Simulation summary

| compound | space group | functional | result |
|---|---|---|---|
| IrRuMnSi | F-43m | DFT-r2SCAN | ħω_p (intraband, unscreened) 3.12 eV; lowest plasmon energy 20.04 eV; percentage of solar radiation absorbed by an opaque slab 49 %; visible light transmittance of a 10 nm film 23 %; average interband contribution to Im(ε) in the 800–2500 nm range 20 |
| Ti4Rh2N | Fd-3m | DFT-r2SCAN | Ti 3d orbital occupancy per atom 2.7; centroid of the occupied Ti 3d PDOS (EF = 0) -2.28 eV; Rh 4d orbital occupancy per atom 8.3; centroid of the occupied Rh 4d PDOS (EF = 0) -3.25 eV; N 2p orbital occupancy per atom 4.2; centroid of the occupied N 2p PDOS (EF = 0) -5.00 eV |
| Mg7Sb | Fm-3m | DFT-r2SCAN | average Bader charge of Sb -2.71 e |
| GaScCa2O | P4/mmm | DFT-r2SCAN | interband ε2 at 0.5 eV 22; interband ε2 at 0.75 eV 20; interband ε2 at 1 eV 18; interband ε2 at 1.25 eV 19; interband ε2 at 1.5 eV 20; interband ε2 at 2 eV 20 |